- BeSe₄TeZn₄ [Cm]: PET-OMAD-S (machine-learned potential) atomic volume 22 Å^3/atom
- BeCu₂GeS₄ [I-42m]: PET-OMAD-S (machine-learned potential) (remark: without LO-TO splitting) maximum zone-center phonon frequency (no LO-TO splitting) 555 cm-1
- infinite-layer CaCuO₂, biaxial ε∥ = +0.8%, (110) plane: optB86b-vdW N(E) within ~0.2 eV of EF 0.180 states/eV per atom, ⟨vF⟩ 6.591 10⁵ m/s, elastic strain energy 1.074 meV per atom, half-trace of the in-plane stress tensor (compression negative) 2.105 GPa
- CsIrTe₂ [R-3m], +2.25% [0001] uniaxial strain, lateral dimensions fixed: HSE06 calculated direct gap Eg,dir 1.633 eV
- SV₂ [P4/nmm]: r2SCAN calculated bandgap energy 0.0 eV
- AlO₄Sr₂ [I4/mmm]: r2SCAN ΔEf -2.9 eV per atom
- Be₂CdS₂Se [Cmc2₁]: PET-OMAD-S (machine-learned potential) ΔEf -0.9 eV per atom
- Cu₃Si [I4/mmm]: vdW-DF-cx N(E) within ~0.2 eV of EF 0.234 states/eV per atom, ⟨vF⟩ 8.902 10⁵ m/s